- beta′-Mg₉Si₅: r²SCAN + spin-orbit coupling (remark: The undoped crystal's own electrons and holes change the coefficient by 10 μV/K or more up to 10¹⁹ per cm³ at 300 K, up to 10¹⁹ at 600 K and up to 10²⁰ at 900 K, and the second set's often at heavier doping and lower temperature too. Those values, of which some even have their sign reversed, hang on the gap, and on giving electrons and holes the same relaxation time. r2SCAN usually makes a gap too narrow. HSE06 gives these bands a gap of 0.17 eV) relaxation-time-normalized electrical conductivity of the undoped crystal at 300 K 0.58 ×10¹⁸ per Ω m s, relaxation-time-normalized electrical conductivity of the undoped crystal at 600 K 3.0 ×10¹⁸ per Ω m s, relaxation-time-normalized electrical conductivity of the undoped crystal at 900 K 7.1 ×10¹⁸ per Ω m s
- CaTiS₃ [Pnma]: HSE06 + spin-orbit coupling relaxation-time-normalized electrical conductivity of the undoped crystal at 600 K 0.00050 ×10¹⁸ per Ω m s, relaxation-time-normalized electrical conductivity of the undoped crystal at 900 K 0.024 ×10¹⁸ per Ω m s
- TiAsTe [Immm]: r²SCAN + spin-orbit coupling (remark: The undoped crystal's own electrons and holes change the coefficient by 10 μV/K or more up to 10²¹ per cm³ at 300 K, up to 10²¹ at 600 K and up to 10²¹ at 900 K, and the second set's often at heavier doping and lower temperature too. Those values, of which some even have their sign reversed, hang on the overlap, and on giving electrons and holes the same relaxation time. r2SCAN can close a real gap. HSE06 gives these bands no gap) conductivity-to-relaxation-time ratio (undoped, a direction, 300 K) 61 ×10¹⁸ per Ω m s, conductivity-to-relaxation-time ratio (undoped, a direction, 600 K) 64 ×10¹⁸ per Ω m s, conductivity-to-relaxation-time ratio (undoped, a direction, 900 K) 69 ×10¹⁸ per Ω m s, undoped electrical conductivity over relaxation time along the b axis at 300 K 21 ×10¹⁸ per Ω m s, undoped electrical conductivity over relaxation time along the b axis at 600 K 30 ×10¹⁸ per Ω m s, undoped electrical conductivity over relaxation time along the b axis at 900 K 45 ×10¹⁸ per Ω m s
- rock-salt PrN [Fm3̄m]: DFT-HSE06 relaxation-time-normalized electrical conductivity of the undoped crystal at 300 K 0.00012 ×10¹⁸ per Ω m s, relaxation-time-normalized electrical conductivity of the undoped crystal at 600 K 0.069 ×10¹⁸ per Ω m s, relaxation-time-normalized electrical conductivity of the undoped crystal at 900 K 0.78 ×10¹⁸ per Ω m s
- BiCuSCl₂ [Cmcm]: HSE06 + spin-orbit coupling relaxation-time-normalized electrical conductivity of the undoped crystal at 600 K 5.4e-05 ×10¹⁸ per Ω m s, relaxation-time-normalized electrical conductivity of the undoped crystal at 900 K 0.0055 ×10¹⁸ per Ω m s
- HgCdTe2 [Cm]: r²SCAN + spin-orbit coupling (remark: The undoped crystal's own electrons and holes change the coefficient by 10 μV/K or more up to 10¹⁸ per cm³ at 300 K, up to 10¹⁹ at 600 K and up to 10²⁰ at 900 K, and the second set's often at heavier doping and lower temperature too. Those values, of which some even have their sign reversed, hang on the gap, and on giving electrons and holes the same relaxation time. r2SCAN usually makes a gap too narrow. HSE06 gives these bands a gap of 0.45 eV) undoped electrical conductivity normalised by relaxation time τ (third principal axis, 300 K) 0.090 ×10¹⁸ per Ω m s, undoped electrical conductivity normalised by relaxation time τ (third principal axis, 600 K) 0.55 ×10¹⁸ per Ω m s, undoped electrical conductivity normalised by relaxation time τ (third principal axis, 900 K) 1.3 ×10¹⁸ per Ω m s
- Ag₂InGaO₄ [P3̄m1]: r²SCAN + spin-orbit coupling (remark: The undoped crystal's own electrons and holes change the coefficient by 10 μV/K or more up to 10¹⁸ per cm³ at 600 K and up to 10¹⁹ at 900 K, and the second set's often at heavier doping and lower temperature too. Those values, of which some even have their sign reversed, hang on the gap, and on giving electrons and holes the same relaxation time. r2SCAN usually makes a gap too narrow. HSE06 gives these bands a gap of 1.74 eV) conductivity-to-relaxation-time ratio (undoped, a direction, 600 K) 0.0041 ×10¹⁸ per Ω m s, conductivity-to-relaxation-time ratio (undoped, a direction, 900 K) 0.10 ×10¹⁸ per Ω m s, ratio of c-axis electrical conductivity to relaxation time at 600 K without doping 0.0056 ×10¹⁸ per Ω m s, ratio of c-axis electrical conductivity to relaxation time at 900 K without doping 0.14 ×10¹⁸ per Ω m s
- InSb₃S₆ [P2₁/m]: r²SCAN + spin-orbit coupling (remark: The undoped crystal's own electrons and holes change the coefficient by 10 μV/K or more up to 10¹⁸ per cm³ at 900 K, and the second set's often at heavier doping and lower temperature too. Those values hang on the gap, and on giving electrons and holes the same relaxation time. r2SCAN usually makes a gap too narrow. HSE06 gives these bands a gap of 1.72 eV) electrical conductivity per relaxation time σ/τ of the undoped material in its most conductive direction at 900 K 0.010 ×10¹⁸ per Ω m s, second-largest eigenvalue of the σ/τ tensor at zero doping and 900 K 0.0011 ×10¹⁸ per Ω m s, undoped electrical conductivity normalised by relaxation time τ (third principal axis, 900 K) 0.00059 ×10¹⁸ per Ω m s
- Ba2Cd2As3 [C2/m]: r²SCAN + spin-orbit coupling (remark: The undoped crystal's own electrons and holes change the coefficient by 10 μV/K or more up to 10¹⁹ per cm³ at 600 K and up to 10¹⁹ at 900 K, and the second set's often at heavier doping and lower temperature too. Those values, of which some even have their sign reversed, hang on the gap, and on giving electrons and holes the same relaxation time. r2SCAN usually makes a gap too narrow. HSE06 gives these bands a gap of 0.65 eV) relaxation-time-normalized electrical conductivity of the undoped crystal at 300 K 0.0029 ×10¹⁸ per Ω m s, relaxation-time-normalized electrical conductivity of the undoped crystal at 600 K 0.20 ×10¹⁸ per Ω m s, relaxation-time-normalized electrical conductivity of the undoped crystal at 900 K 0.97 ×10¹⁸ per Ω m s
- WZ InP: r²SCAN + spin-orbit coupling relaxation-time-normalized electrical conductivity of the undoped crystal at 600 K 5.6e-05 ×10¹⁸ per Ω m s, relaxation-time-normalized electrical conductivity of the undoped crystal at 900 K 0.0043 ×10¹⁸ per Ω m s
- Ba3Mg2Cu2Sb4 [P-3m1]: HSE06 + spin-orbit coupling relaxation-time-normalized electrical conductivity of the undoped crystal at 300 K 4.8e-05 ×10¹⁸ per Ω m s, relaxation-time-normalized electrical conductivity of the undoped crystal at 600 K 0.031 ×10¹⁸ per Ω m s, relaxation-time-normalized electrical conductivity of the undoped crystal at 900 K 0.32 ×10¹⁸ per Ω m s
- CuSnAsS₄ [Imma]: r²SCAN + spin-orbit coupling (remark: The undoped crystal's own electrons and holes change the coefficient by 10 μV/K or more up to 10¹⁸ per cm³ at 300 K, up to 10¹⁹ at 600 K and up to 10²⁰ at 900 K, and the second set's often at heavier doping and lower temperature too. Those values, of which some even have their sign reversed, hang on the gap, and on giving electrons and holes the same relaxation time. r2SCAN usually makes a gap too narrow. HSE06 gives these bands a gap of 0.66 eV) ratio of c-axis electrical conductivity to relaxation time at 300 K without doping 0.0076 ×10¹⁸ per Ω m s, ratio of c-axis electrical conductivity to relaxation time at 600 K without doping 0.41 ×10¹⁸ per Ω m s, ratio of c-axis electrical conductivity to relaxation time at 900 K without doping 2.1 ×10¹⁸ per Ω m s
- AgCuIn₂Te₄ [I4̄]: r²SCAN + spin-orbit coupling (remark: The undoped crystal's own electrons and holes change the coefficient by 10 μV/K or more up to 10¹⁸ per cm³ at 600 K and up to 10¹⁹ at 900 K, and the second set's often at heavier doping and lower temperature too. Those values, of which some even have their sign reversed, hang on the gap, and on giving electrons and holes the same relaxation time. r2SCAN usually makes a gap too narrow. HSE06 gives these bands a gap of 0.75 eV) conductivity-to-relaxation-time ratio (undoped, a direction, 300 K) 0.0035 ×10¹⁸ per Ω m s, conductivity-to-relaxation-time ratio (undoped, a direction, 600 K) 0.15 ×10¹⁸ per Ω m s, conductivity-to-relaxation-time ratio (undoped, a direction, 900 K) 0.64 ×10¹⁸ per Ω m s, ratio of c-axis electrical conductivity to relaxation time at 300 K without doping 0.0032 ×10¹⁸ per Ω m s, ratio of c-axis electrical conductivity to relaxation time at 600 K without doping 0.14 ×10¹⁸ per Ω m s, ratio of c-axis electrical conductivity to relaxation time at 900 K without doping 0.57 ×10¹⁸ per Ω m s
- La₆Ge₃S₁₄ [P3]: HSE06 + spin-orbit coupling relaxation-time-normalized electrical conductivity of the undoped crystal at 900 K 4.4e-05 ×10¹⁸ per Ω m s
- SrLaAuTe₂Se [Cmcm]: r²SCAN + spin-orbit coupling (remark: The undoped crystal's own electrons and holes change the coefficient by 10 μV/K or more up to 10¹⁸ per cm³ at 900 K, and the second set's often at heavier doping and lower temperature too. Those values hang on the gap, and on giving electrons and holes the same relaxation time. r2SCAN usually makes a gap too narrow. HSE06 gives these bands a gap of 1.34 eV) relaxation-time-normalized electrical conductivity of the undoped crystal at 600 K 0.00013 ×10¹⁸ per Ω m s, relaxation-time-normalized electrical conductivity of the undoped crystal at 900 K 0.0081 ×10¹⁸ per Ω m s
- hexagonal GaTe [P63/mmc]: HSE06 + spin-orbit coupling relaxation-time-normalized electrical conductivity of the undoped crystal at 600 K 0.0022 ×10¹⁸ per Ω m s, relaxation-time-normalized electrical conductivity of the undoped crystal at 900 K 0.051 ×10¹⁸ per Ω m s
- IrAl₃ [P6₃/mmc]: HSE06 + spin-orbit coupling conductivity-to-relaxation-time ratio (undoped, a direction, 300 K) 210 ×10¹⁸ per Ω m s, conductivity-to-relaxation-time ratio (undoped, a direction, 600 K) 210 ×10¹⁸ per Ω m s, conductivity-to-relaxation-time ratio (undoped, a direction, 900 K) 210 ×10¹⁸ per Ω m s, ratio of c-axis electrical conductivity to relaxation time at 300 K without doping 250 ×10¹⁸ per Ω m s, ratio of c-axis electrical conductivity to relaxation time at 600 K without doping 250 ×10¹⁸ per Ω m s, ratio of c-axis electrical conductivity to relaxation time at 900 K without doping 250 ×10¹⁸ per Ω m s
- Sb₂TeS₂ [R3m]: HSE06 + spin-orbit coupling relaxation-time-normalized electrical conductivity of the undoped crystal at 600 K 0.0081 ×10¹⁸ per Ω m s, relaxation-time-normalized electrical conductivity of the undoped crystal at 900 K 0.14 ×10¹⁸ per Ω m s
- CaLa₂Ta₂N₆ [I4/mmm]: r²SCAN + spin-orbit coupling (remark: The undoped crystal's own electrons and holes change the coefficient by 10 μV/K or more up to 10¹⁸ per cm³ at 300 K, up to 10¹⁹ at 600 K and up to 10²⁰ at 900 K, and the second set's often at heavier doping and lower temperature too. Those values, of which some even have their sign reversed, hang on the gap, and on giving electrons and holes the same relaxation time. r2SCAN usually makes a gap too narrow. HSE06 gives these bands a gap of 0.78 eV) relaxation-time-normalized electrical conductivity of the undoped crystal at 300 K 0.015 ×10¹⁸ per Ω m s, relaxation-time-normalized electrical conductivity of the undoped crystal at 600 K 0.53 ×10¹⁸ per Ω m s, relaxation-time-normalized electrical conductivity of the undoped crystal at 900 K 2.1 ×10¹⁸ per Ω m s
- Cu₂ZnSnSe₃S [P1]: r²SCAN + spin-orbit coupling (remark: The undoped crystal's own electrons and holes change the coefficient by 10 μV/K or more up to 10¹⁸ per cm³ at 300 K, up to 10¹⁹ at 600 K and up to 10²⁰ at 900 K, and the second set's often at heavier doping and lower temperature too. Those values, of which some even have their sign reversed, hang on the gap, and on giving electrons and holes the same relaxation time. r2SCAN usually makes a gap too narrow. HSE06 gives these bands a gap of 0.86 eV) electrical conductivity per relaxation time σ/τ of the undoped material in its most conductive direction at 300 K 0.043 ×10¹⁸ per Ω m s, electrical conductivity per relaxation time σ/τ of the undoped material in its most conductive direction at 600 K 0.58 ×10¹⁸ per Ω m s, electrical conductivity per relaxation time σ/τ of the undoped material in its most conductive direction at 900 K 1.7 ×10¹⁸ per Ω m s, second-largest eigenvalue of the σ/τ tensor at zero doping and 300 K 0.041 ×10¹⁸ per Ω m s, second-largest eigenvalue of the σ/τ tensor at zero doping and 600 K 0.57 ×10¹⁸ per Ω m s, second-largest eigenvalue of the σ/τ tensor at zero doping and 900 K 1.7 ×10¹⁸ per Ω m s
- PtS₂ [R3̄m]: HSE06 + spin-orbit coupling relaxation-time-normalized electrical conductivity of the undoped crystal at 900 K 0.0023 ×10¹⁸ per Ω m s
- BaCuScTeSe₂ [Cmcm]: HSE06 + spin-orbit coupling conductivity-to-relaxation-time ratio (undoped, a direction, 600 K) 0.00086 ×10¹⁸ per Ω m s, conductivity-to-relaxation-time ratio (undoped, a direction, 900 K) 0.032 ×10¹⁸ per Ω m s, undoped electrical conductivity over relaxation time along the b axis at 600 K 0.00015 ×10¹⁸ per Ω m s, undoped electrical conductivity over relaxation time along the b axis at 900 K 0.0051 ×10¹⁸ per Ω m s, ratio of c-axis electrical conductivity to relaxation time at 600 K without doping 0.00041 ×10¹⁸ per Ω m s, ratio of c-axis electrical conductivity to relaxation time at 900 K without doping 0.015 ×10¹⁸ per Ω m s
- CaRhIn₄ [Pmma]: HSE06 + spin-orbit coupling ratio of c-axis electrical conductivity to relaxation time at 300 K without doping 250 ×10¹⁸ per Ω m s, ratio of c-axis electrical conductivity to relaxation time at 600 K without doping 240 ×10¹⁸ per Ω m s, ratio of c-axis electrical conductivity to relaxation time at 900 K without doping 240 ×10¹⁸ per Ω m s
- ScAuGe [P6₃mc]: HSE06 + spin-orbit coupling relaxation-time-normalized electrical conductivity of the undoped crystal at 300 K 28 ×10¹⁸ per Ω m s, relaxation-time-normalized electrical conductivity of the undoped crystal at 600 K 32 ×10¹⁸ per Ω m s, relaxation-time-normalized electrical conductivity of the undoped crystal at 900 K 38 ×10¹⁸ per Ω m s
- Ca2AgSi3 [Fmmm]: r²SCAN + spin-orbit coupling (remark: The undoped crystal's own electrons and holes change the coefficient by 10 μV/K or more up to 10²¹ per cm³ at 300 K, up to 10²¹ at 600 K and up to 10²¹ at 900 K, and the second set's often at heavier doping and lower temperature too. Those values, of which some even have their sign reversed, hang on the overlap, and on giving electrons and holes the same relaxation time. r2SCAN can close a real gap. HSE06 gives these bands no gap) ratio of c-axis electrical conductivity to relaxation time at 300 K without doping 63 ×10¹⁸ per Ω m s, ratio of c-axis electrical conductivity to relaxation time at 600 K without doping 63 ×10¹⁸ per Ω m s, ratio of c-axis electrical conductivity to relaxation time at 900 K without doping 66 ×10¹⁸ per Ω m s
- In₂Te₂S [I4₁md]: HSE06 + spin-orbit coupling conductivity-to-relaxation-time ratio (undoped, a direction, 900 K) 0.00012 ×10¹⁸ per Ω m s, ratio of c-axis electrical conductivity to relaxation time at 900 K without doping 4.2e-05 ×10¹⁸ per Ω m s
- HgZn₃S₄ [Pmn2₁]: r²SCAN + spin-orbit coupling relaxation-time-normalized electrical conductivity of the undoped crystal at 900 K 0.00010 ×10¹⁸ per Ω m s
- InSbSe2 [R-3m]: r²SCAN + spin-orbit coupling (remark: The undoped crystal's own electrons and holes change the coefficient by 10 μV/K or more up to 10²⁰ per cm³ at 300 K, up to 10²⁰ at 600 K and up to 10²⁰ at 900 K, and the second set's often at heavier doping and lower temperature too. Those values hang on the overlap, and on giving electrons and holes the same relaxation time. r2SCAN can close a real gap. HSE06 gives these bands no gap) relaxation-time-normalized electrical conductivity of the undoped crystal at 300 K 19 ×10¹⁸ per Ω m s, relaxation-time-normalized electrical conductivity of the undoped crystal at 600 K 29 ×10¹⁸ per Ω m s, relaxation-time-normalized electrical conductivity of the undoped crystal at 900 K 45 ×10¹⁸ per Ω m s
- AgCu₂PS₄ [Pmn2₁]: r²SCAN + spin-orbit coupling conductivity-to-relaxation-time ratio (undoped, a direction, 900 K) 0.00047 ×10¹⁸ per Ω m s, undoped electrical conductivity over relaxation time along the b axis at 900 K 0.00027 ×10¹⁸ per Ω m s, ratio of c-axis electrical conductivity to relaxation time at 900 K without doping 0.00034 ×10¹⁸ per Ω m s
- TiRuSi [Pnma]: r²SCAN + spin-orbit coupling (remark: The undoped crystal's own electrons and holes change the coefficient by 10 μV/K or more up to 10²¹ per cm³ at 300 K, up to 10²¹ at 600 K and up to 10²¹ at 900 K, and the second set's often at heavier doping and lower temperature too. Those values, of which some even have their sign reversed, hang on the overlap, and on giving electrons and holes the same relaxation time. HSE06 gives these bands no gap) conductivity-to-relaxation-time ratio (undoped, a direction, 300 K) 24 ×10¹⁸ per Ω m s, conductivity-to-relaxation-time ratio (undoped, a direction, 600 K) 30 ×10¹⁸ per Ω m s, conductivity-to-relaxation-time ratio (undoped, a direction, 900 K) 39 ×10¹⁸ per Ω m s, undoped electrical conductivity over relaxation time along the b axis at 300 K 42 ×10¹⁸ per Ω m s, undoped electrical conductivity over relaxation time along the b axis at 600 K 46 ×10¹⁸ per Ω m s, undoped electrical conductivity over relaxation time along the b axis at 900 K 54 ×10¹⁸ per Ω m s
- Cu₄SnP₁₀ [R3m]: HSE06 + spin-orbit coupling conductivity-to-relaxation-time ratio (undoped, a direction, 600 K) 0.00017 ×10¹⁸ per Ω m s, conductivity-to-relaxation-time ratio (undoped, a direction, 900 K) 0.014 ×10¹⁸ per Ω m s, ratio of c-axis electrical conductivity to relaxation time at 600 K without doping 0.00019 ×10¹⁸ per Ω m s, ratio of c-axis electrical conductivity to relaxation time at 900 K without doping 0.013 ×10¹⁸ per Ω m s
- half-Heusler LiInSn [F-43m]: HSE06 + spin-orbit coupling relaxation-time-normalized electrical conductivity of the undoped crystal at 300 K 18 ×10¹⁸ per Ω m s, relaxation-time-normalized electrical conductivity of the undoped crystal at 600 K 22 ×10¹⁸ per Ω m s, relaxation-time-normalized electrical conductivity of the undoped crystal at 900 K 29 ×10¹⁸ per Ω m s